First-principles data

[EAM (force field)] MoTa2W5 (Pm): polycrystalline shear modulus in the Voigt-Reuss-Hill approximation = 126.1 GPa, E_Hill = 327.4 GPa, Poisson's ratio ν_H in the Hill approximation = 0.298, polycrystalline longitudinal sound velocity = 4.999 km/s, polycrystalline transverse sound velocity = 2.682 km/s, θ_D from the mean sound velocity = 351.7 K
[DFT-PBEsol] tetragonal BeCd4Te5 (I-4, tetragonal) (remark: doubtful): average high-frequency dielectric constant = 8.719, long-wavelength refractive index n_∞ averaged over polarisation directions = 2.953
[PET-OMAD-S+D3(BJ) (machine-learned potential)] trigonal La2GeBr2 (P-3m1, trigonal) (remark: doubtful: it relaxed to a cell whose proportions differ from the given one's by over 8%): softest optical mode frequency at q = 0 (negative if unstable) = 70.69 1/cm
[DFT-HSE06] Cu8GaGe2 (Immm): N(E) within ~0.4 eV of E_F = 0.222 states/eV per atom
[DFT-HSE06] monoclinic Cd4Zn2S3Te3 (Cm, monoclinic): minimum first-shell distance around S = 2.438 Å, distance from sulfur to the furthest atom in its first coordination sphere = 2.592 Å
[DFT-PBEsol] ScRh4In3 (R-3m), +4.5% shear strain between [1-100] and [0001] (remark: doubtful: the average over energy may be far from the value at the Fermi level itself, and can even change the other way): N(E) within ~0.2 eV of E_F = 0.486 states/eV per atom
[WC] tetragonal ScInGa2N4 (P4/mmm, tetragonal) (remark: doubtful: it includes the strain energy of another functional's geometry): enthalpy of formation = -0.62 eV/atom
[MACE-MPA-0 (machine-learned potential)] tetragonal ordered Mg0.5Cd0.5Co (P4/mmm, tetragonal) (remark: not the ground state): elastic stiffness constant C44 = 77.25 GPa, Poisson's ratio ν_H in the Hill approximation = 0.311
[r2SCAN+D3(BJ)] monoclinic C2H12Ga2N2 (P2_1/c, monoclinic), sheared by +2.25% between the [001] and [010] axes: energy difference ΔE with respect to the unstrained lattice = 0.170 meV/atom, τ = 0.222 GPa
[DFT-r2SCAN] tetragonal TiMoPt4Ag2 (P-4m2, tetragonal), with the lattice vectors of TiMoCo4Ag2: average nearest-neighbor distance = 2.563 Å, Pt-site bond length averaged over the 12 nearest neighbours = 2.639 Å
[DFT-HSE06] tetragonal CsV2S2O (P4/mmm, tetragonal): N(E) within ~0.4 eV of E_F = 0.150 states/eV per atom, max. atomic spin moment m_s = 1.851 Bohr magnetons
[HSE06+D3(BJ)] trigonal TaTi2S4Se2 (P3m1, trigonal): N(E) within ~0.2 eV of E_F = 0.321 states/eV per atom
[PET-MAD-S 1.6 (machine-learned potential)] rhombohedral Sc4RhAu2Ga (R-3m, rhombohedral): V/N = 18.6 Å³/atom
[DFT-r2SCAN] tetragonal Ca4Cu8SnGeAs6 (I-42m, tetragonal): enthalpy of formation = -0.55 eV/atom
[DFT (LDA)] tetragonal indium bismuthide (InBi) (P4/nmm, tetragonal) (remark: doubtful: the k-mesh, or the interpolation on it, may be too coarse): N(E) within ~0.2 eV of E_F = 0.271 states/eV per atom, avg. Fermi velocity v_F = 6.763 10⁵ m/s
[WC] B2 MnPd (Pm-3m, cubic), -1.2% isotropic strain within the (001) plane (remark: not the ground state): total magnetic moment per atom = 2.20 μB/atom
[WC] hexagonal CsY2TlTe4 (P-6m2, hexagonal): hole conductivity effective mass (directional harmonic mean) = 0.505 m0
[DFT-HSE06] triclinic Mg2SiGeP2As2 (P1, triclinic), P1 configuration, 50% heteroatomic pairs: V/N = 22.6 Å³/atom
[DFT-PBEsol] tetragonal Cd2B2SiO7 (P-42_1m, tetragonal) (remark: doubtful): hole conductivity effective mass (directional harmonic mean) = 3.817 m0
[SevenNet-l3i5 (machine-learned potential)] Ir8Ag (I4/mmm): bulk modulus = 295 GPa
[mTASK] α-tungsten hexachloride, sheared by +2.25% between the [1-100] and [11-20] axes (remark: doubtful): hole conductivity effective mass (directional harmonic mean) = 4.425 m0
[HSE03] Pt4Ag2Se3S3 (P3m1): V/N = 20.1 Å³/atom
[r2SCAN+D3(BJ)] tetragonal K2SnI6 (P4/mnc, tetragonal) (remark: doubtful: it includes the strain energy of another functional's geometry): enthalpy of formation = -1.23 eV/atom
[PET-OMat-S (machine-learned potential)] tetragonal SrRuSn3 (I4mm, tetragonal): softest optical mode frequency at q = 0 (negative if unstable) = 58.39 1/cm